At the PET-OMAD-S (machine-learned potential) level, Ag$_{2}$Y$_{3}$Zn (P$\bar{3}$m1, #164) shows a Voigt–Reuss–Hill shear modulus of 27.90 GPa, a Young's modulus E in the Hill approximation of 73.54 GPa, a highest phonon frequency at q = 0 for the cell used in the calculation of 145.1 cm^-1, an YAg–YZn mixing energy (Pm$\bar{3}$m endmembers as reference) of -1.800 meV atom⁻¹, a ν$_{VRH}$ of 0.318 and a polycrystalline longitudinal sound velocity of 3.950 km/s.

At the SevenNet-l3i5 (machine-learned potential) level, Co$_{2}$PtW (I$\bar{4}$m2, #119) shows a Voigt–Reuss–Hill shear modulus of 47.06 GPa, a Young's modulus E in the Hill approximation of 133.6 GPa, a single-crystal elastic constant C11 of 295.1 GPa, a single-crystal elastic constant C12 of 294.5 GPa, a single-crystal elastic constant C13 of 217.0 GPa and a single-crystal elastic constant C33 of 430.1 GPa.

According to rVV10, Nb2ReWSe8 (Cm) has a Voigt–Reuss–Hill shear modulus of 29.56 GPa, a Young's modulus E in the Hill approximation of 74.11 GPa, a highest phonon frequency at q = 0 for the cell used in the calculation of 293.1 cm^-1, a NbReSe$_{4}$–NbWSe$_{4}$ mixing energy (Pm endmembers as reference) of -4.207 meV atom⁻¹ and a ν$_{VRH}$ of 0.254.

According to SevenNet-l3i5 (machine-learned potential), AlGaS$_{2}$Se$_{2}$Zn (P222, #16) has a Voigt–Reuss–Hill shear modulus of 25.10 GPa, a Young's modulus E in the Hill approximation of 63.79 GPa, a ZnGa$_{2}$Se$_{2}$S$_{2}$–ZnAl$_{2}$Se$_{2}$S$_{2}$ mixing energy (P$\bar{4}$2m endmembers as reference) of -0.180 meV atom⁻¹, a ν$_{VRH}$ of 0.271, a polycrystalline longitudinal sound velocity of 4.487 km/s and a transverse wave speed c$_{T}$ in a polycrystalline solid of 2.515 km/s.

At the MACE-MPA-0 (machine-learned potential) level, CoMnNi$_{8}$Pd$_{2}$ (I4mm, #107) shows a Voigt–Reuss–Hill shear modulus of 85.62 GPa, a Young's modulus E in the Hill approximation of 223.3 GPa, a highest phonon frequency at q = 0 for the cell used in the calculation of 252.0 cm^-1, a CoPdNi$_{4}$–MnPdNi$_{4}$ mixing energy (P4mm endmembers as reference) of -9.985 meV atom⁻¹, a ν$_{VRH}$ of 0.304 and a polycrystalline longitudinal sound velocity of 5.741 km/s.

At the PET-MAD-S 1.6 (machine-learned potential) level, HgS$_{2}$Te$_{3}$Zn$_{4}$ (R3m, #160) shows a Voigt–Reuss–Hill shear modulus of 23.35 GPa, a Young's modulus E in the Hill approximation of 60.97 GPa, a single-crystal elastic constant C11 of 83.21 GPa, a single-crystal elastic constant C12 of 33.29 GPa, a single-crystal elastic constant C13 of 33.36 GPa and a single-crystal elastic constant C33 of 106.9 GPa.

According to rVV10, O$_{3}$PdTe (C2/m, #12) has a Voigt–Reuss–Hill shear modulus of 32.13 GPa, a Young's modulus E in the Hill approximation of 78.75 GPa, a highest phonon frequency at q = 0 for the cell used in the calculation of 683.3 cm^-1 and a ν$_{VRH}$ of 0.226.

At the SevenNet-0 (machine-learned potential) level, AcCN2F (P21/m) shows a Voigt–Reuss–Hill shear modulus of 20.83 GPa, a Young's modulus E in the Hill approximation of 56.59 GPa, a ν$_{VRH}$ of 0.358, a polycrystalline longitudinal sound velocity of 3.886 km/s, a transverse wave speed c$_{T}$ in a polycrystalline solid of 1.825 km/s and an elastic-constant Debye temperature T$_{D}$ of 246.9 K.

At the PET-OMat-S+D3(BJ) (machine-learned potential) level, Mg$_{2}$MnSe$_{3}$ (Imm2, #44) (remark: not the ground state) shows a Voigt–Reuss–Hill shear modulus of 12.89 GPa, a Young's modulus E in the Hill approximation of 35.68 GPa, a ν$_{VRH}$ of 0.384, a polycrystalline longitudinal sound velocity of 4.283 km/s, a transverse wave speed c$_{T}$ in a polycrystalline solid of 1.861 km/s and an elastic-constant Debye temperature T$_{D}$ of 213.2 K.

According to SevenNet-l3i5 (machine-learned potential), Be$_{3}$MnSe$_{4}$ (P$\bar{4}$3m, #215) (remark: not the ground state) has a Voigt–Reuss–Hill shear modulus of 32.32 GPa, a Young's modulus E in the Hill approximation of 83.86 GPa, a highest phonon frequency at q = 0 for the cell used in the calculation of 485.9 cm^-1, a BeSe–MnSe mixing energy (F$\bar{4}$3m endmembers as reference) of 25.65 meV atom⁻¹, a ν$_{VRH}$ of 0.297 and a polycrystalline longitudinal sound velocity of 5.166 km/s.

According to MACE-MPA-0 (machine-learned potential), AlCNbZr (P$\bar{3}$m1, #164) has a Voigt–Reuss–Hill shear modulus of 84.04 GPa, a Young's modulus E in the Hill approximation of 209.6 GPa, a single-crystal elastic constant C11 of 241.8 GPa, a single-crystal elastic constant C12 of 85.86 GPa, a single-crystal elastic constant C13 of 83.45 GPa and a single-crystal elastic constant C33 of 254.2 GPa.

According to MACE-MPA-0 (machine-learned potential), Cd$_{4}$Gd$_{3}$LaPd$_{8}$ (Pm$\bar{3}$m, #221) has a Voigt–Reuss–Hill shear modulus of 17.45 GPa, a Young's modulus E in the Hill approximation of 48.87 GPa, a highest phonon frequency at q = 0 for the cell used in the calculation of 136.4 cm^-1, a ν$_{VRH}$ of 0.400, a polycrystalline longitudinal sound velocity of 3.288 km/s and a transverse wave speed c$_{T}$ in a polycrystalline solid of 1.341 km/s.